## MgB₂C₂ (Pnnm)
r²SCAN+rVV10 results
shear modulus μ: 129 GPa
elastic modulus: 301 GPa